Simulation summary

LaPd5 on 4H-SiC(0001); r²SCAN; interface energy 0.89 J/m²
Fm-3m potassium hexachlorostannate (110)/Fm-3m sodium chloride (110) heterointerface; r2SCAN+rVV10 with HSE06 band edges; valence offset (film less substrate) -0.02 eV; conduction offset (film less substrate) -3.01 eV
CdTe/Cd0.8125Mg0.1875Se0.125Te0.875 on CdTe(001); HSE06 + SOC; electron barrier from the first layer into the second 0.013 eV; hole barrier from the first layer into the second 0.139 eV; calculated first layer's gap 1.266 eV; calculated second layer's gap 1.419 eV
P2_12_12_1 silver metasilicate (011)/P3_121 tellurium(10-10) heterointerface; r2SCAN+rVV10 with HSE06 band edges; valence offset (film less substrate) -0.85 eV; conduction offset (film less substrate) 0.76 eV
Fm-3m thorium dioxide (110)/P6_3/mmc molybdenum disulfide (0001) heterointerface; r2SCAN+rVV10 with HSE06 band edges; valence offset (film less substrate) -0.39 eV; conduction offset (film less substrate) 4.20 eV
BaO-terminated barium titanate (001)/molybdenum(110) interface; r2SCAN+rVV10 (remark: the interface didn't stay intact; this method failed a lab check: a work of adhesion's change between two substrates); work of separation 1.01 J/m²; work of adhesion (at most twice the metal's surface energy) 1.01 J/m²; contact angle 134 degrees
thulium on top of 6H-SiC(0001); r2SCAN with HSE06 band edges (remark: this method failed its lab check; 4f levels left out); electron barrier 1.12 eV; hole barrier 1.78 eV
I4_1/amd tin(100) covered by P-3m1 Sb2Te(0001); r2SCAN+rVV10; work of separation 0.52 J/m²; shortest distance across 3.06 Å; contact potential 0.20 eV
Pnma antimony trisulfide (100)/Im-3 iridium triphosphide (110) heterointerface; r2SCAN+rVV10 with HSE06 band edges; valence offset (film less substrate) -1.45 eV; conduction offset (film less substrate) -0.36 eV
Si-terminated lanthanum oxyorthosilicate (010)/cobalt(0001) interface; r2SCAN+rVV10 with HSE06 band edges; electron barrier 2.30 eV
P-3m1 neodymium oxyselenide (01-11) covered by C2/c gadolinium niobate (110); r2SCAN+rVV10; work of separation 0.90 J/m²; shortest distance across 2.26 Å; interface dipole -1.11 eV
Te_Si substitutional impurity at the TiSi(001)∥Si(111) interface, 1.95×10¹⁴ per cm²; HSE06 (remark: this method puts another site lower; a lone dopant may differ; an idealized interface; the same calculation in r2SCAN failed its lab check); shift of the electron barrier (doped less clean) -0.20 eV